First-principles data

BaAgScSeS₂ (#63) by r2SCAN => first-neighbor distance r(Ag–S) 2.46 angstrom, first-neighbor distance r(Ag–Se) 2.59 angstrom, first-neighbor distance r(Sc–S) 2.71 angstrom, first-neighbor distance r(Ba–Se) 3.18 angstrom
TiTa₅Ir₂ (#115) by r2SCAN => first-neighbor distance r(Ti–Ta) 2.54 angstrom, shortest Ta–Ta bond length 2.56 angstrom, first-neighbor distance r(Ta–Ir) 2.84 angstrom
HoRu4B4 (I41/acd) by r2SCAN => shortest B–B bond length 1.79 angstrom, first-neighbor distance r(Ru–B) 2.12 angstrom, first-neighbor distance r(Ho–Ru) 2.90 angstrom
FeCo₄ (#166) by r2SCAN => first-neighbor distance r(Fe–Co) 2.41 angstrom, shortest Co–Co bond length 2.42 angstrom
Pr₂ThS₅ (#62) by r2SCAN => first-neighbor distance r(Th–S) 2.74 angstrom, first-neighbor distance r(Pr–S) 2.91 angstrom
Rb3PaU2O9 (P-3m1) by r2SCAN => first-neighbor distance r(U–O) 2.17 angstrom, first-neighbor distance r(Pa–O) 2.19 angstrom, first-neighbor distance r(Rb–O) 3.07 angstrom
Sr₃Pt₈In (#160) by r2SCAN => shortest Pt–Pt bond length 2.70 angstrom, first-neighbor distance r(Sr–Pt) 3.13 angstrom, first-neighbor distance r(Pt–In) 3.14 angstrom
LiPuBr₄ (#10) by r2SCAN+rVV10 => first-neighbor distance r(Li–Br) 2.79 angstrom, first-neighbor distance r(Pu–Br) 2.81 angstrom
potassium auride (#221) by r2SCAN => first-neighbor distance r(K–Au) 3.40 angstrom
NiFe(PO4)2 (R3) by r2SCAN+U => first-neighbor distance r(P–O) 1.49 angstrom, first-neighbor distance r(Fe–O) 1.90 angstrom, first-neighbor distance r(Ni–O) 1.95 angstrom
LaRhIn₂ (#63) by r2SCAN => first-neighbor distance r(La–Rh) 2.66 angstrom, first-neighbor distance r(Rh–In) 2.83 angstrom
NaIr(SO₄)₂ (#12) by r2SCAN => first-neighbor distance r(S–O) 1.44 angstrom, first-neighbor distance r(Ir–O) 2.04 angstrom, first-neighbor distance r(Na–O) 2.36 angstrom
ZnSiTeO₆ (#163) by r2SCAN => first-neighbor distance r(Si–O) 1.79 angstrom, first-neighbor distance r(Te–O) 1.92 angstrom, first-neighbor distance r(Zn–O) 2.15 angstrom
Ca₅Pd₂ (#15) by r2SCAN => first-neighbor distance r(Ca–Pd) 2.91 angstrom
La₆NiIr₂ (#14) by r2SCAN => first-neighbor distance r(La–Ni) 2.69 angstrom, first-neighbor distance r(La–Ir) 2.84 angstrom
Ra₂AsCl (#166) by r2SCAN+rVV10 => first-neighbor distance r(Ra–As) 3.33 angstrom, first-neighbor distance r(Ra–Cl) 3.47 angstrom
C₁₈H₃₈Cl₄CrO₄Zn₂ (#2) by r2SCAN+rVV10 => first-neighbor distance r(H–C) 1.09 angstrom, first-neighbor distance r(C–O) 1.45 angstrom, first-neighbor distance r(Zn–C) 1.95 angstrom, first-neighbor distance r(Cr–O) 2.05 angstrom, first-neighbor distance r(Zn–Cl) 2.30 angstrom
RaPbZrTiO₆ (#99) by r2SCAN => first-neighbor distance r(Ti–O) 1.78 angstrom, first-neighbor distance r(Zr–O) 1.97 angstrom, first-neighbor distance r(Pb–O) 2.55 angstrom, first-neighbor distance r(Ra–O) 2.81 angstrom
TiAg₂ (#191) by r2SCAN => shortest Ag–Ag bond length 2.69 angstrom, shortest Ti–Ti bond length 2.70 angstrom
Pt2Cu (Pnma) by r2SCAN => first-neighbor distance r(Pt–Cu) 2.64 angstrom
Sr₂MnMoO₆ (#1) by r2SCAN+U => first-neighbor distance r(Mo–O) 1.85 angstrom, first-neighbor distance r(Mn–O) 1.91 angstrom, first-neighbor distance r(Sr–O) 2.52 angstrom
C19H17Cl2PPd (P-1) by r2SCAN+rVV10 => first-neighbor distance r(C–H) 1.08 angstrom, shortest C–C bond length 1.39 angstrom, first-neighbor distance r(C–P) 1.80 angstrom, first-neighbor distance r(Pd–P) 2.22 angstrom, first-neighbor distance r(Pd–Cl) 2.28 angstrom
FrRaP (#62) by r2SCAN+rVV10 => first-neighbor distance r(Ra–P) 3.28 angstrom, first-neighbor distance r(Fr–P) 3.68 angstrom
La₃Ag₂Au₉ (#71) by r2SCAN => shortest Au–Au bond length 2.70 angstrom, first-neighbor distance r(Ag–Au) 2.81 angstrom, first-neighbor distance r(La–Au) 3.24 angstrom